Simulation summary

According to r2SCAN+rVV10, AlMe2Cl adsorbed on amorphous Si3N4 with 4.3 NH2 and 4.3 NH per nm² (molecularly adsorbed at 0.86 per nm²) (remark: one small patch, and a learned potential made the glass; the surface is metastable, as it has a lower form) has a d_min(Al_ads-N_surf) of 1.97 Å, a d_min(H···Cl) for N-H···Cl hydrogen bonds donated by the surface of 2.35 Å, a largest change in Al–Cl bond distance upon adsorption of 0.108 Å and a largest change in Al–C bond distance upon adsorption of 0.032 Å.
At the r2SCAN+rVV10 level, AlMe3 adsorbed on AlN(10-10), with one NH2 on each top Al and one H on each top N (coverage 1.08 per nm², intact) shows a d_min(Al_ads-N_surf) of 2.04 Å and a largest change in Al–C bond distance upon adsorption of 0.043 Å.
At the vdW-DF2 level, AlMe2Cl adsorbed on θ-TaN(0001), with a full layer of NH in the places of the next N (coverage 1.12 per nm², intact) (remark: an idealized termination) shows a d_min(Al_ads-N_surf) of 2.06 Å.
According to r2SCAN+rVV10, Al(NMe2)3 adsorbed on TiN(111), with a full layer of NH in the places of the next N (molecularly adsorbed at 1.08 per nm²) (remark: an idealized termination) has a d_min(Al_ads-N_surf) of 1.96 Å, a shortest N-H···N hydrogen bond length, from surface H to acceptor N of 1.72 Å, a largest change in Al–N bond distance upon adsorption of 0.109 Å and a largest change in C–N bond distance upon adsorption of 0.012 Å.